DFT results

crystal & symmetry & system & functional & remark & lowest optical phonon at the zone centre (negative if imaginary) [cm⁻¹] \\
\hline
ordered Sn$_{0.5}$Ge$_{0.5}$Pb$_{2}$ & P3m1 & - & PET-OMAD-S (machine-learned potential) & - & 12.93 \\
Pt3PdCo4 & P4mm & - & PET-OMat-S (machine-learned potential) & - & 55.14 \\
AgNiY & Pmma & - & MACE-MPA-0 (machine-learned potential) & - & 34.86 \\
PtCoLaSi$_{2}$ & P4/nmm & - & SevenNet-l3i5 (machine-learned potential) & - & 62.72 \\
Zn2AuAl & P4/mmm & - & MACE-MPA-0 (machine-learned potential) & - & 47.59 \\
CrW$_{5}$Ta & Fmm2 & - & PBEsol & - & 53.99 \\
YCuTe2 & P-3m1 & - & PBEsol & - & 64.91 \\
WNi3AlGa & P4mm & - & PET-OMat-S (machine-learned potential) & - & 99.92 \\
GaCrCo$_{2}$O$_{6}$ & R3 & - & PET-OMat-S (machine-learned potential) & - & 201.7 \\
Sn$_{2}$AgLiTe$_{2}$F$_{2}$ & P-4m2 & - & PBEsol & - & -64.32 \\
ordered Mg$_{0.25}$Cd$_{0.75}$Te$_{0.25}$Se$_{0.75}$ & R3m & - & MACE-MPA-0 (machine-learned potential) & - & 36.44 \\
Cu$_{3}$AgRh$_{2}$ & P4/mmm & - & PBEsol & - & 86.21 \\
Si2H2Cl4 & P21/c & at 1 GPa & r²SCAN+D3(BJ) & - & 40.40 \\
C$_{10}$H$_{8}$Br$_{2}$Cl$_{2}$N$_{2}$Pd & P-1 & at a pressure of 1 GPa & r²SCAN+D3(BJ) & - & 46.31 \\
Y$_{2}$SrTe$_{4}$ & P2/m & - & PET-OMAD-S (machine-learned potential) & - & 46.19 \\
V4Mo3Ni & P4/mmm & - & PET-OMat-S (machine-learned potential) & - & 61.40 \\
AlPd$_{2}$Mn$_{2}$Ti$_{2}$Ge & P-4m2 & - & r²SCAN & - & 114.2 \\
Fe$_{2}$ThSi$_{2}$ & I4/mmm & -2.4% [100] uniaxial strain & PBEsol & - & 135.6 \\
CuLa$_{2}$N$_{3}$ & Immm & - & MACE-MPA-0 (machine-learned potential) & - & 95.66 \\
MgCoNi3O8 & R-3m & - & CHGNet 0.3.0 (machine-learned potential) & - & 127.7 \\
In$_{3}$CdCo$_{4}$ & P4/mmm & - & PET-OMat-S (machine-learned potential) & - & 71.28 \\
Al$_{4}$CuIr$_{3}$ & Pmmm & - & PET-OMat-S (machine-learned potential) & - & 23.30 \\
ZnRuBa$_{2}$O$_{6}$ & Fm-3m & - & PBEsol & not the ground state & 116.1 \\
In$_{4}$AuAg$_{2}$ & C2/m & - & PBEsol & - & 48.43 \\
Zn$_{4}$PdPtScLa & Amm2 & - & PET-OMat-S (machine-learned potential) & - & 57.41 \\
Ga$_{2}$Co$_{2}$Ba & I4/mmm & - & PET-OMat-S (machine-learned potential) & - & 85.55 \\
ordered CaMg$_{0.5}$Hg$_{0.5}$Sb$_{2}$ & I-4m2 & - & MACE-MPA-0 (machine-learned potential) & - & -48.82 \\
TiVNi8 & Pmmm & - & SevenNet-l3i5 (machine-learned potential) & - & 46.98 \\
TiWSe$_{4}$ & Cmmm & - & GFN1-xTB (tight binding) & - & -71.51 \\
Ag$_{3}$LaO$_{4}$ & Pm-3n & - & PBEsol & - & 73.64 \\
Co$_{3}$PtFe$_{2}$Re$_{4}$ & P4mm & - & PET-OMat-S (machine-learned potential) & - & 65.94 \\
Cu$_{3}$TaZr$_{2}$ & P4/mmm & - & PET-OMat-S (machine-learned potential) & - & 76.04 \\